## C9H11NO5 (P21)
r2SCAN+rVV10 results
ΔE(VB1–VB2): 0.29 eV

## C12H8CdN8 (No. 15)
r2SCAN+rVV10 results
ΔE(VB1–VB2): 0.21 eV